PBE0 predicts that C6H4F8N2O6 (P-1) (-1.5% uniaxial strain along [100]) has a computed band gap of 7.1 eV. vdW-DF3-opt1 gives CdZrN2 (P3m1) (in the unit cell of ZnZrN2) a computed band gap of 2.0 eV. Experimentally, unstrained LaF3 (P-3c1) has a band gap of 9.7 eV. QSGW predicts that LaF3 (P63/mmc) (under uniaxial strain of +2% in the [0001] direction) has a computed band gap of 12.8 eV. LDA gives Ba2In7Sn (P-4m2) (at a pressure of 0.5 GPa) a computed band gap of 0.0 eV. SCAN+rVV10 predicts that InGaAl4Se6 (Cm) has a computed band gap of 1.9 eV. rev-vdW-DF2 predicts that C16H10HgN4S4 (C2) (at a pressure of 1 GPa) has a computed band gap of 2.3 eV. r²SCAN predicts that Mg2ZrTiO6 (R3) (+3% biaxial strain in the (11-20) plane, other dimensions held) has a computed band gap of 4.0 eV. M06-HF predicts that MgTl2CdF6 (P4/mmm) (at 12 GPa) has a computed band gap of 11.1 eV.